{"formula": "I-42d CuInS2(110) on Fd-3m Si(110)", "xc": "r²SCAN+rVV10 with HSE06 band edges", "remark": "this method missed its lab check", "conduction band lineup (CuInS2 measured from Si) [eV]": -0.46}